Simulation summary

Q: What does PBEsol + transition-state theory with r2SCAN vibrations give for Al3Ti (I4/mmm) (0.2 at.% excess Al, D022 structure) (remark: the same calculation in r2SCAN missed its lab check on diffusion in compounds)?
A: The local Arrhenius slope −k_B ∂ln D/∂(1/T) at 300 °C for net-transport, non-tracer D of Ti within the basal plane is 3.24 eV, the log10 D of Ti (D in cm²/s, net transport, not tracer) at 100 °C, perpendicular to the c axis is -45.9, the log10 D of Ti (D in cm²/s, net transport, not tracer) at 300 °C, perpendicular to the c axis is -30.7 and the log10 D of Ti (D in cm²/s, net transport, not tracer) at 400 °C, perpendicular to the c axis is -26.4.